| formula | symmetry | system | theory | remark | result |
|---|---|---|---|---|---|
| Ag₃NO₃Se | R3c, #161 | substitutional Br impurity at the O site (Br_{O}), 1/12 substitution | GAM | doubtful: it includes the strain energy of another functional's geometry | substitutional energy 1.16 eV |
| NiAs-type SnCu | - | substitutional In impurity at the Sn site (In_{Sn}), with 6.25% indium | HISS | - | density of electronic states g(E) within roughly 0.4 eV on either side of the Fermi level 0.232 states/eV per atom |
| HfTeSe₄ | P2/m, #10 | sheet, 1-layer | rVV10 | - | E_vac − E_VBM 5.83 eV |
| Hf₄SnSe₉Te | Cm, #8 | neutral missing Hf atom (V_{Hf}) (site 3 of 4), 30-atom simulation cell | HSE06+D3(BJ) | - | calculated largest energy gap near the Fermi level 0.487 eV; calculated HOMO-LUMO gap 0.000 eV |
| Ir4CoAl5 | P4/mmm | (110) surface, 6.3 Å film | r2SCAN | - | magnetic moment 0.08 μB per atom |
| CmCdO₂ | P4/mmm, #123 | - | HSEsol | doubtful: the cell and its end members may not have kept one structure | enthalpy of mixing ΔH_mix from the Fm3̄m end members CmO and CdO -18.32 meV/atom |
| ordered CuTa₁.₅Nb₀.₅Sb₃ | Fmm2, #42 | - | r2SCAN | - | ΔH_f -0.10 eV/atom |
| cesium bismuth oxide (Cs₂Bi₂O₅) | P1, #1 | - | r2SCAN | - | ΔH_f -1.33 eV/atom |
| CrSCl | Pmmn, #59 | sheet, N = 2 layers | r²SCAN+rVV10 | - | magnetic moment 1.00 μB per atom |
| Mg-Sc-Sn compound Mg₂ScSn₃ | Cmmm, #65 | (010) surface, 14.3 Å thick | r2SCAN | - | density of electronic states g(E) within roughly 0.2 eV on either side of the Fermi level 0.402 states/eV per atom |
| Sn3GeO8 | Immm | (010) surface, 9.9 Å film | LDA | - | calculated VBM–CBM gap 0.43 eV |
| Hf2Se | P63/mmc | (10-10) surface, 11.8 Å film | r2SCAN | - | density of electronic states g(E) within roughly 0.2 eV on either side of the Fermi level 0.680 states/eV per atom |
| Cu2RhSe4 | P2/m | (001) surface, 17.1 Å film | r²SCAN+D3(BJ)-ATM | - | work function 5.16 eV |
| Al₅NAs₄ | Cm, #8 | - | HSE06 | - | a 12.68 Å; b-axis lattice constant 3.842 Å; c lattice constant 9.387 Å; D_calc 3.787 g/cc; average nearest-neighbor distance ⟨d_NN⟩ 2.238 Å; angle β between the conventional lattice vectors a and c 120.7 ° |
| Fe-Ir-Ni compound FeIr₂Ni | I4̄m2, #119 | - | PBEsol | - | C12 211.2 GPa; C13 210.8 GPa; C33 466.6 GPa; C44 177.9 GPa; largest local magnetic moment (spin contribution) 2.265 μB; Poisson's ratio (Voigt–Reuss–Hill average) 0.283 |
| Pd4AuSn | C2/m | (110) surface, 14.2 Å film | PBEsol | - | surface energy σ 1.67 J/m2 |
| CoSeS | P2₁3, #198 | (001) surface, 8.3 Å thick | PBEsol+DMFT | - | maximum PM-phase persistent d-shell moment 0.887 μB; largest unscreened (instantaneous) d-shell local moment 1.540 μB; effective mass enhancement 2.793 |
| LaTeO4F | C2/m | neutral O vacancy (site 1 of 3), 28-atom cell, from the pure elements | r2SCAN | - | defect formation enthalpy ΔH_f 0.54 eV |
| Sc-Zr-Ni compound Sc₄ZrNi₅ | P4/mmm, #123 | (101) surface, 9.2 Å thick | r2SCAN | - | average nearest-neighbor distance ⟨d_NN⟩ 2.591 Å; height difference between the highest and lowest nuclei in the film 8.125 Å; shortest nearest-neighbor distance 2.483 Å |
| tantalum zirconium sulfide (TaZrS₄) | P2/m, #10 | - | r2SCAN | - | density of electronic states g(E) within roughly 0.4 eV on either side of the Fermi level 0.376 states/eV per atom |
| Al5AsSb4 | I-4 | neutral Al-on-Sb antisite, 40-atom cell, from the pure elements | r2SCAN | doubtful | defect formation enthalpy ΔH_f 2.95 eV |
| Fe-Pd compound FePd₃ | I4/mmm, #139 | (100) surface, 7.7 Å thick | BLYP | - | magnetic moment 1.03 μB per atom |
| Rh-Pt-Pd compound RhPt₂Pd₈ | C2/m, #12 | (001) surface, 5.9 Å thick | r²SCAN+SOC | - | density of electronic states g(E) within roughly 0.2 eV on either side of the Fermi level 1.847 states/eV per atom |
| ordered Cd₀.₂Zn₀.₈Se₀.₈Te₀.₂ | Imm2, #44 | - | PET-MAD-S 1.6 (machine-learned potential) | - | ΔH_f -0.78 eV/atom |